* Cu self-diffusion along the coincidence interface of Cu(111) with N-terminated TiN(111), matched at 4:3 surface cells, rotated by 30°, TiN strained by -2.4% and -2.4%: DFT (PBEsol) (remark: the same calculation in r2SCAN missed its lab check; an idealized interface; may depend on the cell's width) SIA formation energy of Cu 2.90 eV
* wurtzite GaN (space group P63mc), Ca on Ga's site next to S on N's site, charge +1, spin 1/2, about Cs symmetry, nucleus: Ga with 4 N at 1.90 to 2.02 Å, 2.02 Å from the atom with the most spin: PBEsol on HSE06 geometries (remark: the isotropic part lacks core polarization) isotropic hyperfine parameter a(⁶⁹Ga) -43.0 MHz, b(⁶⁹Ga) (axial hf term, A∥ = a + 2b) -1.97 MHz
* single niobium solute atom on a substitutional site 0.3 Å below the (10-11) surface of ruthenium: BEEF-vdW on rescaled rev-vdW-DF2 geometries (remark: the same calculation in rev-vdW-DF2 missed its lab check on pure metals) formation energy of substitutional Nb on the Ru site (referenced to the elemental solids) -0.67 eV, seg. energy (ref. like site at depth 4.4 Å, negative favors this site) -0.04 eV
* α-cristobalite SiO2(101) with 4.9 single silanols per nm², gain peak (mostly the free N-H stretch of hydrogen-bonded NH2 bonded to Mo) in the infrared difference spectrum (after less before, reacting groups only, field normal to the surface, 20 cm-1 line width) of the step O-MoOCl3* + NH3 → O-MoOCl2(NH2)* + HCl (earlier: MoOCl4 binds at O-H and loses Cl as HCl), 1.6 nm² cell: r2SCAN+rVV10 (remark: not checked against measurements; the product may have lower forms) ΔIIR gained per cell (equal-height single line) 24 km/mol
* gas-phase electron-impact dissociative ionization of ScCl3·THF to neutral ScCl2·THF + Cl⁺, with 2 electrons outgoing, thf: tetrahydrofuran: r2SCAN-D4//ωB97X-D3(BJ) (remark: not checked against measurements) thermodynamic energy threshold E_thr at 0 K 18.35 eV
* AlN, Ru-on-Al substitution (Ru_{Al}), charge -2, spin 3/2, about C3v symmetry, nucleus: Al with 4 N at 1.81 to 1.92 Å, 3.1 Å from the atom with the most spin, mean of 6 alike: HSE06 hybrid DFT aluminum-27 nuclear quadrupole coupling eQV_zz/h -7.25 MHz, η_EFG 0.19, atomic spin population (Voronoi partitioning) 0.023 electrons, p-orbital spin population in the atom's PAW sphere 0.001 electrons, d contribution to the site's PAW-sphere spin magnetisation 0.004 electrons
* In-Ga-Zn oxide (amorphous, 3:1:1 metal atomic ratio), O atom (bonded to 3 In at 2.03 to 2.13 Å), melt-quench model no. 7, without defects: LAK on r2SCAN geometries (remark: such values missed their lab check; a learned potential made the glass) nuclear quadrupole coupling constant C_Q of ¹⁷O 4.29 MHz
* Si(110) with a full layer of F, one on each top Si atom, etch step Br(g) → Br (on the site's own Si), with the surface's Si-Si parted (the first reaction of Br• near the Si-Si chain bond of (*Si)(*SiF)SiF2; once the site has reacted with 1 F2), 1.25 nm² slab cell: r2SCAN+rVV10 length of the newly formed Si-Br bond in the product 2.17 Å
* substitutional nitrogen (N_O) near the interface in an amorphous HfO2-on-InGaZn4O7 stack, both layers amorphous, a-InGaZn4O7 side, 0.8 Å from interface 2, local coordination 1 Hf + 1 In + 2 Zn: HISS (remark: one site in one model; a metastable level in HSE06; includes a wider rearrangement of the stack; not converged with the cell's size; the same calculation in HSE06 missed its lab check) defect level (+3/+2) above EV of a-InGaZn4O7 2.35 eV
* 4H-SiC (space group P63mc), interstitial C next to interstitial H, net spin 0 μB at charge +1 and 1 μB at charge 0: HSE06 hybrid DFT (remark: such energies were too low in their lab check) vertical PL energy, conduction band electron captured by the defect at q = +1 1.31 eV, vertical photoionisation energy for electron release from charge state 0 2.24 eV, vertical transition energy for radiative hole capture, initial charge state 0 0.90 eV, E_abs for hole photoemission to the valence band from q = +1 (vertical) 1.83 eV
* atomic N adsorbed on bare monoclinic WO3(001), coverage of 0.92 nm⁻²: RPBE-D3//r2SCAN+rVV10 (remark: not checked against measurements; at best metastable, as a reacted form is lower in r2SCAN+rVV10) Ead (negative values indicate attraction to the surface) -1.80 eV, adsorption energy relative to ½ N2 3.26 eV
* aqueous cleavage of the Si-Si bond of SiHF-Si on an edge of a ten-atom cage cut from silicon and capped with H, as on a (100) face (a cluster model of silicon) by acid hydrolysis with H3O⁺, 3 added explicit waters, c(etchant) = 1 mol/L, along the associative path: ωB97M-V/SMD//B3LYP-D4 (remark: this method missed its lab check; probably too high, as the hydronium must stay beside the bond) gas-phase electronic component of the free-energy barrier at 25 °C 275.7 kJ/mol, implicit solvation contribution to the free energy barrier at 25 °C -202.3 kJ/mol, ZPE contribution to ΔG‡ at 25 °C 13.6 kJ/mol, thermal enthalpy component of the free energy barrier at 25 °C -6.1 kJ/mol, entropic contribution (−TΔS‡) to the Gibbs free energy of activation at 25 °C 66.4 kJ/mol
* HfB2 (space group P6/mmm), Y migration by the vacancy mechanism, on Hf's site, paired with a vacancy of Hf, rich limits set by the pure elements or spontaneous vacancies, ignoring other compounds: r2SCAN meta-GGA (remark: this method missed its lab check; may not be converged with the cell's size; diffusion in real samples may be far faster) Ea for diffusion, equilibrium cv, Hf-rich 11.33 eV, Ea for diffusion, equilibrium cv, B-rich 8.12 eV
* bare Rh(111), C atom (in C4H10NSi; bonded to 2 H, N and C; one of 2 alike) of reacted SiH3(NEt2) (split into C4H10NSi (on Rh) and 3 × H (on Rh)), coverage 1.01 per nm²: r2SCAN on r2SCAN+rVV10 geometries (remark: other products may be lower; the hole is probably overscreened in this small cell) C Bader charge (core-hole state, incl. hole charge) -0.73 e, Bader electrons gained by the adsorbate upon core-hole creation (overestimates the charge transfer) 0.56
* alpha-Al2O3 (space group No. 167), F–Cl complex (F_{O}–Cl_{O}), charge -1, spin 1/2, about C1 symmetry, nucleus: F with 3 Al at 1.80 to 2.03 Å and 1 O at 2.06 Å, part of the defect, 1.8 Å from the atom with the most spin: HSE06 hybrid DFT (remark: this charge is never the stable one; in a test radical the isotropic part was over 25% off the all-electron value) ¹⁹F isotropic hyperfine interaction A_iso 8.07 MHz, anisotropic hf coupling A_aniso of ¹⁹F (A∥ = A_iso + 2A_aniso) 56.4 MHz
* non-crystalline Ga-Zn oxide of metal composition Ga:Zn = 1:2, O atom (bonded to 1 Ga and 3 Zn; 3.05 Å from the defect) at an O vacancy holding one H (charge -1; as H on metal; the missing O was bonded to 2 Ga and 1 Zn; nearest metals Zn at 1.8 Å, Ga at 1.9 Å, Ga at 2.1 Å, Zn at 2.7 Å and Ga at 3.4 Å): LAK on r2SCAN geometries (remark: such values missed their lab check; a learned potential made the glass; metals trap two of the electrons, and in HSE06 such forms are almost never as stable as charge +1) nuclear quadrupole coupling constant C_Q of ¹⁷O 2.10 MHz
* YAl3N4 (space group Cm), Gd on Y's site, an ordered alloy: r2SCAN with HSE06 band edges sole stable charge state 0.00 e
* RuSi (space group No. 221), Cd diffusion by exchange with a vacancy, Si-site species + V_Si pair, chemical-potential range cut off by elemental precipitation or spontaneous vacancies, stability against other compounds not imposed: PBEsol on r2SCAN geometries (remark: the same calculation in r2SCAN missed its lab check; may not be converged with the cell's size; diffusion in real samples may be far faster) Ea for diffusion, equilibrium cv, Ru-rich 2.37 eV, Ea for diffusion, equilibrium cv, Si-rich 3.29 eV
* single Au adatom on graphene under 1.5% of biaxial tension: DFT (PBEsol) (remark: the same calculation in r2SCAN+rVV10 missed its lab check on metal adatoms) adatom adsorption energy E_ads (gas-phase atom as zero, negative if bound) -0.444 eV
* amorphous In-Ga-Zn oxide (In:Ga:Zn = 2:3:1), Ga atom (bonded to 4 O at 1.83 to 1.88 Å) (the 2nd highest in coupling of 5 such), defect-free, quenched sample 3: LAK on r2SCAN geometries (remark: such values missed their lab check; a learned potential made the glass) ⁷¹Ga quadrupolar coupling constant C_Q 14.6 MHz
* non-crystalline Ga-Zn oxide of metal composition Ga:Zn = 1:5, O atom (bonded to 1 Ga and 3 Zn; 3.46 Å from the defect) at interstitial H (charge +1; as a hydroxyl; nearest metals Zn at 2.4 Å, Ga at 2.5 Å, Zn at 2.6 Å, Zn at 2.6 Å and Zn at 2.8 Å): r2SCAN meta-GGA (remark: not checked against measurements; a learned potential made the glass; includes a lasting rearrangement of the glass; without the cell's charged background, about 0.2 eV higher per unit of positive charge; with the core hole its sign may differ) initial-state O 1s core-level shift (CLS) from the mean O binding energy in the defect-free film 0.09 eV, defect-induced initial-state shift in the O 1s binding energy of the same atom 0.05 eV
* F⁻-mediated scission of the Si–O bond of Si(CF3)(OH)2-OSiH3, a cluster model of a low-κ film or a silane monolayer, in water, 3 added explicit waters, c(etchant) = 1 mol/L, along the associative path: ωB97M-V/SMD//B3LYP-D4 (remark: this method missed its lab check) ΔEel(separated reactants → reactant complex) -70.1 kJ/mol, electronic energy of TS1 (Si–F bond formation) relative to the isolated reactants -63.2 kJ/mol, electronic energy of the intermediate adduct with respect to the isolated reactants -107.2 kJ/mol, electronic energy of TS2 (Si-O bond cleavage) relative to the separated reactants -23.3 kJ/mol, electronic energy change from the isolated reactants to the product complex -91.6 kJ/mol
* GaP, Ge-on-P substitution (Ge_{P}), charge 0, spin 1/2, about C1 symmetry, nucleus: P with 4 Ga at 2.36 to 2.39 Å, 3.81 Å from the atom with the most spin: r2SCAN on HSE06 geometries (remark: sensitive to the k-mesh) atomic spin population (Voronoi partitioning) 0.048 electrons
* Mo3Si (space group No. 223), Pd-on-Si substitution (Pd_{Si}): optB86b-vdW on r2SCAN geometries (remark: not checked against measurements) dissolution energy of Pd with elemental bulk Pd and Si as reference states 1.35 eV